PBE run on AlBAs₂(112̄0) (space group No. 160), 9.3 Å film finished: mean nearest-neighbour (NN) spacing = 2.167 Å, separation of the film's two opposite outermost atomic planes = 8.374 Å, minimum nearest-neighbour distance = 2.061 Å
PBEsol run on ilmenite cadmium metastannate(0001), 10.0 Å film finished: mean nearest-neighbour (NN) spacing = 2.085 Å, separation of the film's two opposite outermost atomic planes = 7.943 Å, minimum nearest-neighbour distance = 2.040 Å
PBEsol run on GaAl₂(1 0 0) (space group No. 12), 14.1 Å film finished: mean nearest-neighbour (NN) spacing = 2.830 Å, separation of the film's two opposite outermost atomic planes = 11.87 Å, minimum nearest-neighbour distance = 2.827 Å
PBE run on VAlBi(0001) (space group No. 151), 12.1 Å film (remark: doubtful) finished: mean nearest-neighbour (NN) spacing = 2.704 Å, separation of the film's two opposite outermost atomic planes = 10.97 Å, minimum nearest-neighbour distance = 2.521 Å
PBEsol run on tetragonal Nb₄N₃(1 0 0), 10.9 Å film finished: mean nearest-neighbour (NN) spacing = 2.112 Å, separation of the film's two opposite outermost atomic planes = 9.051 Å, minimum nearest-neighbour distance = 2.036 Å
PBE run on rocksalt scandium nitride(0 0 1), 11.3 Å film finished: mean nearest-neighbour (NN) spacing = 2.209 Å, separation of the film's two opposite outermost atomic planes = 8.937 Å, minimum nearest-neighbour distance = 2.185 Å
PBE run on WNb(0 1 0) (space group No. 65), 4.6 Å film finished: mean nearest-neighbour (NN) spacing = 2.684 Å, separation of the film's two opposite outermost atomic planes = 2.299 Å, minimum nearest-neighbour distance = 2.557 Å
PBE run on TaMoN2 (space group P-3m1), (10-10) surface, 5.0 Å film finished: mean nearest-neighbour (NN) spacing = 2.121 Å, separation of the film's two opposite outermost atomic planes = 3.775 Å, minimum nearest-neighbour distance = 2.108 Å
PBE run on SnTiO₄(1 1 0) (space group No. 109), 9.5 Å film finished: mean nearest-neighbour (NN) spacing = 1.918 Å, separation of the film's two opposite outermost atomic planes = 9.175 Å, minimum nearest-neighbour distance = 1.816 Å
PBEsol run on LuYO₃(112̄0) (space group No. 156), 5.4 Å film finished: mean nearest-neighbour (NN) spacing = 2.104 Å, separation of the film's two opposite outermost atomic planes = 4.130 Å, minimum nearest-neighbour distance = 2.013 Å
PBE run on Ga₃P₂Sb(0 1 0) (space group No. 44), 12.2 Å film finished: mean nearest-neighbour (NN) spacing = 2.426 Å, separation of the film's two opposite outermost atomic planes = 10.59 Å, minimum nearest-neighbour distance = 2.382 Å
PBEsol run on wurtzite aluminum arsenide(112̄0), 10.0 Å film finished: mean nearest-neighbour (NN) spacing = 2.434 Å, separation of the film's two opposite outermost atomic planes = 8.419 Å, minimum nearest-neighbour distance = 2.402 Å
PBEsol run on Ta₂RuCo(1 1 0) (space group No. 123), 6.4 Å film (remark: not the ground state) finished: mean nearest-neighbour (NN) spacing = 2.594 Å, separation of the film's two opposite outermost atomic planes = 4.332 Å, minimum nearest-neighbour distance = 2.450 Å
PBE run on TiPd₂Ag(1 0 0) (space group No. 59), 6.9 Å film finished: mean nearest-neighbour (NN) spacing = 2.686 Å, separation of the film's two opposite outermost atomic planes = 5.059 Å, minimum nearest-neighbour distance = 2.605 Å
PBEsol run on FeAs₄(0 0 1) (space group No. 15), 14.8 Å film (remark: doubtful) finished: mean nearest-neighbour (NN) spacing = 2.310 Å, separation of the film's two opposite outermost atomic planes = 12.77 Å, minimum nearest-neighbour distance = 2.212 Å
PBE run on Rb2PdC2 (space group P-3m1), (11-20) surface, 5.5 Å film finished: mean nearest-neighbour (NN) spacing = 2.089 Å, separation of the film's two opposite outermost atomic planes = 3.469 Å, minimum nearest-neighbour distance = 1.272 Å